DFT results

We ran r2SCAN+U on O7 Sc2 V2 (C2/m) and found that its valence band effective density of states Nv at room temperature is 1.2e+20 cm⁻³, its VB1–VB2 splitting in the spin channel of the VBM is 0.07 eV and its magnitude of the VBM offset between spin channels is 2.62 eV. When Ba1 F7 Fe1 Mn1 (C2/c) is calculated with r2SCAN+U, the valence band effective density of states Nv at room temperature is 6.9e+20 cm⁻³, the VB1–VB2 splitting in the spin channel of the VBM is 0.00 eV and the magnitude of the VBM offset between spin channels is 2.12 eV. We ran r²SCAN on Ba2 O6 Rb3 Rh1 (C2/m) and found that its valence band effective density of states Nv at room temperature is 4.6e+20 cm⁻³, its VB1–VB2 splitting in the spin channel of the VBM is 0.73 eV and its magnitude of the VBM offset between spin channels is 0.30 eV. We ran r²SCAN on La1 O9 Pu2 Rb3 (P3m1) and found that its valence band effective density of states Nv at room temperature is 8.8e+20 cm⁻³, its VB1–VB2 splitting in the spin channel of the VBM is 0.01 eV and its magnitude of the VBM offset between spin channels is 0.96 eV. When pyrochlore Tm₂V₂O₇ is calculated with r2SCAN+U, the valence band effective density of states Nv at room temperature is 1.6e+21 cm⁻³, the VB1–VB2 splitting in the spin channel of the VBM is 0.00 eV and the magnitude of the VBM offset between spin channels is 1.23 eV. We ran r²SCAN on α-Co(dca)2 and found that its valence band effective density of states Nv at room temperature is 6.6e+20 cm⁻³, its VB1–VB2 splitting in the spin channel of the VBM is 0.00 eV and its magnitude of the VBM offset between spin channels is 0.68 eV. We ran r2SCAN+rVV10 on C20H24CuN2O4 (P-1) and found that its valence band effective density of states Nv at room temperature is 4.8e+20 cm⁻³, its VB1–VB2 splitting in the spin channel of the VBM is 1.12 eV and its magnitude of the VBM offset between spin channels is 0.92 eV. When Cl6 In1 K2 Ti1 (P1̄) is calculated with r2SCAN+U+rVV10, the valence band effective density of states Nv at room temperature is 2.3e+20 cm⁻³, the VB1–VB2 splitting in the spin channel of the VBM is 0.28 eV and the magnitude of the VBM offset between spin channels is 0.27 eV. When Cd2 Eu1 I6 (R3̄m) is calculated with r2SCAN+rVV10, the valence band effective density of states Nv at room temperature is 3.7e+20 cm⁻³, the VB1–VB2 splitting in the spin channel of the VBM is 0.00 eV and the magnitude of the VBM offset between spin channels is 2.51 eV. We ran r2SCAN+U+rVV10 on Cl9 Fe2 K3 Tl1 (Cm) and found that its valence band effective density of states Nv at room temperature is 5.5e+20 cm⁻³, its VB1–VB2 splitting in the spin channel of the VBM is 0.48 eV and its magnitude of the VBM offset between spin channels is 0.23 eV. We ran r2SCAN+rVV10 on K1 Pu1 Se3 Zn1 (Cmcm) and found that its valence band effective density of states Nv at room temperature is 3.9e+19 cm⁻³, its VB1–VB2 splitting in the spin channel of the VBM is 0.09 eV and its magnitude of the VBM offset between spin channels is 1.26 eV. We ran r2SCAN+U on Ca1 O9 P2 V2 (Pnma) and found that its valence band effective density of states Nv at room temperature is 1.6e+20 cm⁻³, its VB1–VB2 splitting in the spin channel of the VBM is 0.00 eV and its magnitude of the VBM offset between spin channels is 2.35 eV.